| Compound | Space group | Method | Remark | Magnetic moment per atom [μB/atom] |
|---|---|---|---|---|
| CoO2 | I41/amd | DFT-r2SCAN | - | 0.3 |
| SrYbAuAs | F-43m | DFT-PBE | - | 0.0 |
| BaSrFe2O5 | Immm | DFT-r2SCAN | - | 0.0 |
| NaTc2Te2I | Imm2 | r2SCAN+rVV10 | - | 0.0 |
| SrNd2Al2O7 | I4/mmm | DFT-r2SCAN | 4f moments left out | 0.0 |
| Li2Sn5 | P4/mbm | DFT-PBE | - | 0.0 |
| CoO(OH) | P21/c | r2SCAN+U+rVV10 | - | 0.0 |
| Na4ScO2F3 | P63mc | DFT-r2SCAN | - | 0.0 |
| NaFeF3 | Cmcm | r2SCAN+rVV10 | - | 0.0 |
| ThTeO4 | P2/c | r2SCANh | - | 0.0 |
| Pb7Mn2O11 | R3 | r2SCAN+U | - | 0.0 |
| TiW4C5 | R-3m | DFT-PBE | - | 0.0 |